Q: What does SevenNet-l3i5 (machine-learned potential) give for TiTaAl4 in Amm2?
A: The volume per atom is 16.1 Å³/atom.

Q: What does DFT-PBEsol give for Be6TeSe5 in Cm (remark: doubtful: it includes the strain energy of another functional's geometry)?
A: The energy relative to the composition-weighted average of BeSe and BeTe in their F-43m forms is 15.11 meV atom⁻¹.

Q: What does PET-OMat-S (machine-learned potential) give for a (110) slab of tetrataenite (NiFe) (5.3-Å-thick slab)?
A: The specific surface energy is 2.49 J/m2.

Task: estimate the SevenNet-l3i5 (machine-learned potential) result for a neutral carbon-on-sulfur antisite defect (CS) in Na2Mn2CS in P4mm (24-atom supercell, elemental reference states) (remark: doubtful: it relaxed to a cell whose proportions differ from the given one's by over 8%).
Answer: defect formation energy 1.95 eV

As measured, BaSnO3 (Pm-3m) has a = 4.116 Å (cubic).
Q: What does DFT-PBE give for cubic BaSnO3 in Pm-3m?
A: The lattice parameter along the a axis is 4.182 Å.

Task: estimate the HSE06@PBE result for the (010) surface of Al4As3Sb in Cm (6.2 Å film) (remark: doubtful: the step to a band edge, which was taken from another method's bands, may not hold here).
Answer: theoretical band gap 0.80 eV

Task: estimate the DFT-r2SCAN result for a NbWSi4(100) slab in Cmmm (4.6-Å-thick slab).
Answer: specific surface energy 2.11 J/m2

Q: What does DFT-PBE give for a neutral nitrogen vacancy (VN) (next to 2 Al and 4 Sc) in ordered Sc0.75Al0.25N in C2/m (32-atom supercell, elemental reference states)?
A: The defect formation energy is 3.09 eV.

Task: estimate the DFT-PBEsol result for a neutral Sn-on-Pb antisite in a sheet of PbSi3C3Sn (32-atom cell).
Answer: out-of-plane distance between the outermost atoms 10.67 Å, average outward displacement of the defect's nearest neighbors 0.007 Å and largest displacement of a host atom 0.052 Å

Task: estimate the DFT-PBE result for phosphorus at the oxygen position (PO) (next to 1 Zr) in ordered PbZr0.5Ti0.5O3 in Pm (site fraction 1/18).
Answer: energy of substitution 5.11 eV

Q: What does DFT-PBE give for a neutral Te vacancy (next to 3 Al) in a sheet of InGa2Al3Te6 (36-atom cell)?
A: The out-of-plane distance between the outermost atoms is 5.505 Å, the average outward displacement of the defect's nearest neighbors is -0.363 Å and the largest displacement of a host atom is 0.439 Å.

Task: estimate the DFT-PBEsol result for a neutral niobium vacancy (VNb) (next to 5 C) in TiNbCN in P-6m2 (supercell size: 36 atoms).
Answer: electronic density of states near the Fermi level (within about 0.4 eV) 0.391 states/eV per atom

Task: estimate the DFT-r2SCAN result for a neutral aluminum vacancy (VAl) in ordered In0.5Al0.5P0.5Sb0.5 in Pmm2 (supercell size: 32 atoms) (remark: doubtful: the moment doesn't fit the electron count, so bands are partly filled on this k-mesh).
Answer: net spin magnetic moment per cell 1.152 Bohr magnetons and largest atomic spin magnetic moment 0.134 Bohr magnetons

Task: estimate the DFT-HSE06 result for a BaSrBiCl(110) slab in P4/mmm (6.6-Å-thick slab).
Answer: IP 3.63 eV

Q: What does r²SCAN+D3(BJ)-ATM give for gallium at the silicon position (GaSi) (site 1 of 2) in 4H-SiC (site fraction 1/16)?
A: The energy of substitution is 2.61 eV.

Q: What does PET-OMAD-S (machine-learned potential) give for ordered Ta0.5Nb0.5C in C2/m?
A: The E_form is -0.66 eV per atom.